TiKSe2 [R3m] by DFT-PBE => net magnetic moment μ 0.23 μB per atom
GaFe2InO6 [P-3m1], (10-10) in-plane biaxial strain of +1.5%, no out-of-plane cell relaxation by DFT-PBE => net magnetic moment μ 0.87 μB per atom